DFT results

Compound, Symmetry, Functional, Calculated Eg [eV]
TiRuAl2, F-43m, DFT-PBE, 0.47